Ti$_{\mathrm{Si}}$–H$_{\mathrm{i}}$ in 4H-SiC (4H polytype, charge 0, spin 1/2, on the quasi-cubic site of Si, about Cs symmetry, nucleus: Ti with 1 H at 1.78 Å and 5 C at 1.98 to 2.55 Å, part of the defect and with the most spin) was studied in DD-PBE0 on HSE06 geometries (remark: this charge is never the stable one), where its net spin within the atom's Voronoi cell equals 0.719 electrons.
Within r²SCAN, a Ga atom (bonded to 4 O; 3.87 Å from the defect) at interstitial H (charge -1; as a hydroxyl; nearest metals Ga at 2.3 Å, Ga at 2.4 Å, Ga at 2.6 Å, Ga at 3.0 Å and In at 3.3 Å) in a-In-Ga-O (cation ratio In:Ga = 1:2) (remark: such values missed their lab check; a learned potential made the glass; metals trap two of the electrons, and in HSE06 such forms are almost never as stable as charge +1) is found to have a ⁷¹Ga QCC (C_Q) of 9.2 MHz and an EFG tensor asymmetry of 0.41.
Within r2SCAN+rVV10, the band of the antisymmetric Si-C stretch of CH3 bonded to Ru and Si (one mode per cell) at the reacting site before the step SiMe3* → SiMe2* + Me* (earlier: SiMe3(NMe2) dissociates at its bond to NMe2) on clean (0001) surface of ruthenium (in-plane cell area of 1.0 nm²) (remark: such values missed their lab check in r2SCAN+rVV10) is found to have a harmonic wavenumber of 613 cm-1 and a harmonic wavenumber ν̃ of the deuterated analogue (D instead of H) of 578 cm-1.
Within HSE, oxygen vacancy in amorphous In–Hf–O (In:Hf = 5:1) (mean of 5 O sites each with 4 In nearest neighbours, E$_F$ = E$_{CBM}$, ½O$_2$ reference) (remark: a learned potential made the glass; not checked against measurements) is found to have a charged-state formation energy (q = +2) of 2.79 eV.
Within GGA-PBEsol, Nb$_{\mathrm{Zr}}$–Va$_{\mathrm{Zr}}$ in cubic ZrN (at the energy minimum of the migration path) (remark: a rival form or path lies close; not checked against measurements) is found to have a trace of the relaxation volume tensor of -5.7 Å^3.
Within PBE0-D3(BJ)/SMD//B3LYP-D4, hydrolytic cleavage of the silicon–oxygen bond of the SiO$_2$ model compound Si(OH)$_2$F-OSi(OH)$_3$ by H$_3$O⁺ in aqueous acid (plus 4 explicit H2O, etchant conc. 1 M, proceeding associatively) (remark: this method missed its lab check; probably too high, as the hydronium must stay beside the bond) is found to have a Gibbs free energy of association of the separated reactants into the reactant complex at 25 °C of 6.4 kJ/mol, a G$_{rel}$ of the 1st TS (forming Si–O bond, 25 °C, zero at separated reactants) of 45.8 kJ/mol, a Gibbs free energy change from the separated reactants to the second intermediate, an adduct, at 25 °C of 53.0 kJ/mol, a Gibbs free energy change at 25 °C from the isolated reactants to the third transition state (transfer of hydrogen) of 62.9 kJ/mol, a G$_{rel}$ of the 3rd intermediate (adduct, T = 25 °C, zero at isolated reactants) of 62.9 kJ/mol and a ΔG$_{TS4}$ relative to the sum of the isolated reactants (Si-O scission, T = 25 °C) of 63.7 kJ/mol.
Within rev-vdW-DF2, Nb_6 cluster on β-Si$_3$N$_4$(10$\bar{1}$0) with 4.5 NH$_2$ and 4.5 NH groups per nm² (most stable cluster geometry obtained, surface reaction not included) (remark: the same calculation in r2SCAN+rVV10 missed its lab check; rests on an intact structure that is metastable against reacting with the surface) is found to have an E$_b$/n relative to isolated adatoms (positive = attractive) of 3.22 eV, a single-atom removal energy, referenced to an isolated adatom on the surface of 4.26 eV, an energy per atom above the bulk-metal reference of 2.30 eV, a fragmentation energy into adsorbed clusters of 4 and 2 atoms of 4.90 eV and a fragmentation energy into adsorbed clusters of 3 and 3 atoms of 4.56 eV.
a Ga dangling bond (backed by three N) with the Ga replaced by Mg, near the interface of Si$_3$N$_4$ on the polar faces of Al$_{0.25}$Ga$_{0.75}$N (in Al$_{0.25}$Ga$_{0.75}$N, 0.6 Å from the metal-polar Al$_{0.25}$Ga$_{0.75}$N(0001)/Si$_3$N$_4$ interface (no. 1)) was studied in TASK (remark: one site in one model; a metastable level in HSE06; the defect moves or rebonds away from this site; the same calculation in HSE06 missed its lab check), where its thermodynamic charge-state transition energy (-1/-2) from the valence band top of Al$_{0.25}$Ga$_{0.75}$N equals 2.78 eV.